The recoil ejection of GaH from the surface of GaN(0001), with H on three in four of the top Ga atoms (1.05 nm² cell, 0 K, one simulation of a 9.915 eV kick along the outward normal to the whole GaH unit, which is anchored by 3 Ga-N bonds and whose Ga sits 1.55 Å below the top atom) was studied in r2SCAN molecular dynamics, where its normal translational energy of GaH at t = 10.3 fs equals 8.57 eV, its normal translational energy of GaH at t = 22.3 fs equals 5.73 eV, its normal translational energy of GaH at t = 35.8 fs equals 3.10 eV, its normal translational energy of GaH at t = 58.3 fs equals 0.97 eV and its normal translational energy of GaH at t = 97.3 fs equals 0.42 eV.